Simulation summary

Crystal	Symmetry	Functional	Theoretical band gap [eV]
LaRuIrSi2	I-4m2	r2SCAN meta-GGA	0.00